Simulation summary

Compound, Symmetry, Case, measured, Method, Result
cubic Ag3CuF6, Fm-3m, -, -, r2SCAN, net magnetization 0.00 μ_B/atom
triclinic NaVW2O8, P1, -, -, r²SCAN+U, largest site-resolved magnetic moment 0.75 μB; magnetisation μ0M 0.17 T; energy of the lowest non-ferromagnetic order relative to the ferromagnetic state 1 meV per magnetic atom
orthorhombic AuAsTe, P2_12_12_1, compare: mixture, -, PBEsol, GGA-PBEsol atomic volume 24.76 Å^3/atom; E_f (PBEsol) -0.012 eV/atom
monoclinic Mn(AsF6)F2, C2, -, -, r²SCAN+U, largest site-resolved magnetic moment 3.13 μB; magnetisation μ0M 0.00 T; energy of the lowest non-ferromagnetic order relative to the ferromagnetic state -1 meV per magnetic atom
triclinic Y6OsI10, P-1, -, -, r²SCAN+rVV10, calculated density 5.27 g cm⁻³; energy above the convex hull of competing phases 0 meV/atom; cohesive energy of the solid 4.29 eV/atom
trigonal Rb2TiVCl6, P-3m1, -, -, r²SCAN+U+rVV10, atomic volume 26.0 Å^3/atom
tetragonal Rb3FeO4, I-42m, -, -, r²SCAN+U, atomic volume 21.2 Å^3/atom
monoclinic Li8Fe3N6, C2/c, -, -, r2SCAN, E_form -0.50 eV/atom
rhombohedral Bi2S3, R-3c, -, Bi2S3 (Pnma): smallest direct gap = 1.7 eV (electrodeposited film), HSE06, theoretical direct gap Eg^dir 1.81 eV
monoclinic CoFeO(PO4), C2/c, -, -, r²SCAN+U, E_form -2.01 eV/atom
rhombohedral Cs3TeI, R-3, -, -, PBE, net magnetization 0.00 μ_B/atom
monoclinic NaFe3O5, C2/m, -, -, r²SCAN+rVV10, largest site-resolved magnetic moment 3.87 μB; magnetisation μ0M 0.00 T; energy of the lowest non-ferromagnetic order relative to the ferromagnetic state -262 meV per magnetic atom